Computed values

compound; space group; theory; remark; formation enthalpy [eV/atom]
V5CrAs4; P4/m, #83; DFT (PBE); -; -0.41
TaWCo6; I4mm; DFT (PBEsol); -; -0.16
TaNbCr2Co2; Imm2, #44; r2SCAN meta-GGA; -; 0.04
TiNiB; P-3m1, #164; TPSS; doubtful: it includes the strain energy of another functional's geometry; -0.47
TaPt2S2Se4; P3m1, #156; r2SCAN+rVV10; -; -0.63
Ca3MnN3; Cmcm; DFT (PBEsol); not the ground state; -0.99
Co11Si5; Pm-3m, #221; DFT-LDA; doubtful: it includes the strain energy of another functional's geometry; -0.38
Ga3In3As4Sb2; P3m1, #156; DFT (PBEsol); -; -0.13
Sc4Al3N7; R3m, #160; r2SCAN+rVV10; doubtful: it includes the strain energy of another functional's geometry; -1.86
Sr2Pd4As3Sb; P-4m2, #115; DFT-LDA; doubtful: it includes the strain energy of another functional's geometry; -0.77
Nb2MoRu; P4/mmm, #123; RPA@r2SCAN; -; -0.25
TiAl2Pt; P4/mmm; RPA@r2SCAN; doubtful: it includes the strain energy of another functional's geometry; -0.77